{"formula": "CH₃CH₂CH₂CH₂(ads) on RhAl(110) with Al/Rh termination", "xc": "rev-vdW-DF2", "remark": "this method missed its lab check", "formation energy (against CH4(g) and H2(g)) [eV]": 2.25}
{"formula": "amorphous gallium zinc oxide (Ga:Zn = 1:1 in atomic ratio) with interstitial fluorine", "case": "at a site where it rests at charge -1 as a fluoride ion, with F bonded to Ga at 1.88 Å, Zn at 2.15 Å, Fermi level at the conduction band minimum, against ½F2", "xc": "DFT-HSE06", "remark": "a learned potential made the glass; not checked against measurements; one site in one model", "formation energy (charge -1) [eV]": -3.83}
{"formula": "Ti(cyclo[CCHCHCHCHCH]) adsorbed on Al-terminated γ-TiAl(110)", "xc": "rev-vdW-DF2", "remark": "this method missed its lab check", "formation energy (against Ti(s), CH4(g) and H2(g)) [eV]": 5.45}
{"formula": "Co(CO) on the Co/Si-terminated (100) surface of CoSi at an initial SiCl coverage of 9.4 nm⁻²", "case": "1.17 nm² cell", "xc": "r²SCAN+rVV10//rev-vdW-DF2", "remark": "the same calculation in rev-vdW-DF2 missed its lab check on clean surfaces; the layer rearranges into a higher form than its reference, and a lower one may exist; the slab's lower magnetic state isn't used", "formation energy (against Co(s), CH4(g), H2O(g) and H2(g)) [eV]": 2.28}
{"formula": "Mo(PhEt) adsorbed on Mo(110)", "case": "PhEt: ethylbenzene", "xc": "rev-vdW-DF2", "remark": "this method missed its lab check", "formation energy (against Mo(s), CH4(g) and H2(g)) [eV]": 5.95}
{"formula": "CF₂(ads) on Rh(111)", "xc": "optB88-vdW//rev-vdW-DF2", "remark": "the same calculation in rev-vdW-DF2 missed its lab check", "formation energy (against HF(g), CH4(g) and H2(g)) [eV]": 1.83}
{"formula": "O vacancy near the interface of monoclinic ZrO₂(001) on amorphous SiO₂", "case": "1.5 Å into the monoclinic ZrO2 from interface 1, at a site bonded to 3 Zr, Fermi level at the VBM of monoclinic ZrO2, against O2 molecules", "xc": "DFT-r2SCAN", "remark": "one site in one model; includes a wider rearrangement of the stack; not checked against measurements", "formation energy (charge +2) [eV]": 0.86}
{"formula": "substitutional N at the O site in a-InGaZnO with In:Ga:Zn = 2:1:1", "case": "at an O site originally bonded to Ga at 1.83 Å, Ga at 1.88 Å, In at 2.12 Å, Fermi level at the conduction band minimum, against ½N2 and ½O2", "xc": "DD-PBE0", "remark": "a learned potential made the glass; not checked against measurements, and a related check on crystals missed; a single hole may be bound too weakly; one site in one model", "formation energy (charge 0) [eV]": 4.73}
{"formula": "Hf(NH₂)Cl₂(ads) on HfN(100) with Hf/N termination", "xc": "rev-vdW-DF2", "remark": "this method missed its lab check", "formation energy (against Hf(s), HCl(g), NH3(g) and H2(g)) [eV]": -5.83}
{"formula": "(CH₃)₃CNH on the Al-terminated (110) surface of Al₃Ta", "xc": "rev-vdW-DF2", "remark": "this method missed its lab check", "formation energy (against CH4(g), NH3(g) and H2(g)) [eV]": 1.26}
{"formula": "CHOH on CsCl-type RuSi(110) terminated by both Ru and Si", "xc": "optB88-vdW//rev-vdW-DF2", "remark": "the same calculation in rev-vdW-DF2 missed its lab check", "formation energy (against CH4(g), H2O(g) and H2(g)) [eV]": 1.64}
{"formula": "Ru(acac)(CO) on Ru(101̄5)", "case": "acac: acetylacetonate", "xc": "RPBE//rev-vdW-DF2", "remark": "the same calculation in rev-vdW-DF2 missed its lab check", "formation energy (against Ru(s), CH4(g), H2O(g) and H2(g)) [eV]": 6.88}
{"formula": "niobium vacancy defect in the amorphous phase of Ni₆₀Nb₄₀", "case": "mean over sites", "xc": "DFT-r2SCAN", "remark": "not checked against measurements; a learned potential made the glass; only 2 sites gave a value; sites were chosen for an easy hop of the host's atom", "formation energy (against bulk Nb) [eV]": 2.52}
{"formula": "Al(CH3) adsorbed on Al-terminated θ-CuAl2(001)", "xc": "rev-vdW-DF2", "remark": "this method missed its lab check", "formation energy (against Al(s), CH4(g) and H2(g)) [eV]": 0.43}
{"formula": "SiI₃ on the Si-terminated (111) surface of CoSi₂", "xc": "r²SCAN+rVV10//rev-vdW-DF2", "remark": "the same calculation in rev-vdW-DF2 missed its lab check; some starts fell apart, so it may be short-lived", "formation energy (against HI(g), SiH4(g) and H2(g)) [eV]": -3.70}
{"formula": "H interstitial near the interface of noncrystalline SiO₂ on noncrystalline InGaZnO₄ (model 2)", "case": "1.5 Å into the amorphous SiO2 from interface 1, bonded to 1 O at charge +1, bonded to 1 O at charge -1, Fermi level at the VBM of amorphous InGaZnO4, against H2 molecules", "xc": "DFT-r2SCAN", "remark": "one site in one model; includes a wider rearrangement of the stack; the H stays a proton, with its electrons on the stack's own atoms; not checked against measurements", "formation energy (charge -1) [eV]": 2.71}
{"formula": "F on O's site in amorphous In-Ga-Zn oxide (In:Ga:Zn = 2:1:2)", "case": "at an O site originally bonded to Ga at 1.90 Å, In at 2.04 Å, In at 2.11 Å, Fermi level at the conduction band minimum, against ½F2 and ½O2", "xc": "DD-PBE0", "remark": "a learned potential made the glass; not checked against measurements; one site in one model", "formation energy (charge +1) [eV]": -0.91, "formation energy (charge -1) [eV]": -0.06}
{"formula": "a vacancy of Cu in amorphous Cu50Zr50", "case": "mean over sites", "xc": "DFT-r2SCAN", "remark": "not checked against measurements; a learned potential made the glass; sites were chosen for an easy hop of the host's atom", "formation energy (against bulk Cu) [eV]": 1.26}
{"formula": "F on O's site in amorphous In-Ga-Zn oxide (In:Ga:Zn = 2:1:3)", "case": "at an O site originally bonded to In at 2.15 Å, In at 2.18 Å, In at 2.22 Å, In at 2.28 Å, Fermi level at the conduction band minimum, against ½F2 and ½O2", "xc": "DFT-r2SCAN", "remark": "a learned potential made the glass; not checked against measurements; one site in one model", "formation energy (charge +1) [eV]": -1.63}
{"formula": "Ir(211) with adsorbed cyclo-CH₂CH₂CH₂CH₂CH₂CH₂CH₂CH", "xc": "optB88-vdW//rev-vdW-DF2", "remark": "the same calculation in rev-vdW-DF2 missed its lab check", "formation energy (against CH4(g) and H2(g)) [eV]": 4.56}
{"formula": "one F atom replacing one O atom in a-InGaZnO₄", "case": "at an O site originally bonded to Ga at 1.84 Å, Ga at 1.88 Å, Zn at 2.03 Å, Fermi level at the conduction band minimum, against ½F2 and ½O2", "xc": "DFT-r2SCAN", "remark": "a learned potential made the glass; not checked against measurements; one site in one model", "formation energy (charge +1) [eV]": -0.72}
{"formula": "CH2CCCHCHCH adsorbed on Al/Ir-terminated IrAl(110)", "xc": "RPBE//rev-vdW-DF2", "remark": "the same calculation in rev-vdW-DF2 missed its lab check", "formation energy (against CH4(g) and H2(g)) [eV]": 8.40}
{"formula": "Cl on O's site in amorphous In-Ga-Zn oxide (In:Ga:Zn = 4:2:3)", "case": "mean over sites, Fermi level at the conduction band minimum, against ½Cl2 and ½O2", "xc": "DD-PBE0", "remark": "a learned potential made the glass; not checked against measurements; some of its traps are shallow in r2SCAN, and may ionise in a larger cell", "formation energy (charge -1) [eV]": 3.24}
{"formula": "CH₃N on the Si-terminated (111) surface of NiSi₂", "xc": "rev-vdW-DF2", "remark": "this method missed its lab check", "formation energy (against CH4(g), NH3(g) and H2(g)) [eV]": 1.30}
{"formula": "SiOCH(CH₃)₂/TiSi₂(021) adsorption system (C49 phase, Si outermost layer, axes ordered a < c < b)", "xc": "rev-vdW-DF2", "remark": "this method missed its lab check", "formation energy (against CH4(g), H2O(g), SiH4(g) and H2(g)) [eV]": 0.46}
{"formula": "interstitial F in amorphous In-Ga-Zn oxide (In:Ga:Zn = 2:3:1)", "case": "at a site where it rests at charge -1 as a fluoride ion, with F bonded to Ga at 2.06 Å, In at 2.16 Å, Ga at 2.27 Å, Fermi level at the conduction band minimum, against ½F2", "xc": "DD-PBE0", "remark": "a learned potential made the glass; not checked against measurements; one site in one model", "formation energy (charge -1) [eV]": -3.83}
{"formula": "adsorbed SiH on the Si-terminated (011) facet of IrSi (axes chosen so that b < a < c)", "xc": "optB88-vdW//rev-vdW-DF2", "remark": "the same calculation in rev-vdW-DF2 missed its lab check", "formation energy (against SiH4(g) and H2(g)) [eV]": -0.81}
{"formula": "interstitial F in amorphous In-Ga-Zn-O with an In:Ga:Zn atomic ratio of 1:4:1", "case": "at a site where it rests at charge -1 as a fluoride ion, with F bonded to Ga at 1.96 Å, Ga at 2.11 Å, Fermi level at the conduction band minimum, against ½F2", "xc": "DD-PBE0", "remark": "a learned potential made the glass; not checked against measurements; one site in one model", "formation energy (charge -1) [eV]": -3.62}
{"formula": "WCp2 adsorbed on W(110)", "xc": "rev-vdW-DF2", "remark": "this method missed its lab check", "formation energy (against W(s), CH4(g) and H2(g)) [eV]": 8.27}
{"formula": "CCCC(ads) on NiSi(111) with Ni/Si termination", "xc": "rev-vdW-DF2", "remark": "this method missed its lab check", "formation energy (against CH4(g) and H2(g)) [eV]": 7.33}
{"formula": "NbBr2 adsorbed on Si-terminated NbSi2(10-12)", "xc": "r²SCAN+rVV10//rev-vdW-DF2", "remark": "the same calculation in rev-vdW-DF2 missed its lab check; the surface itself rearranges", "formation energy (against Nb(s), HBr(g) and H2(g)) [eV]": -3.79}
{"formula": "silicon monovacancy near the interface of HfO₂ with the (001) face of silicon", "case": "1.7 Å into the Si from interface 1, the upper (001) face of Si against HfO2, at a site bonded to 4 Si, Fermi level at the VBM of Si, against Si", "xc": "DFT-HSE06", "remark": "one site in one model; includes a wider rearrangement of the stack; not converged with the cell's size; not checked against measurements", "formation energy (charge +2) [eV]": 2.25, "formation energy (charge +1) [eV]": 2.30}